Computed values

MgZrO3 (R-3c) | PBEsol | formation energy per atom -3.12 eV/atom